First-principles data

rev-vdW-DF2 predicts that Pb4SnTe5 in R-3m (-3% biaxial strain in the (0001) plane) has a cell volume per atom of 34 Å^3/atom.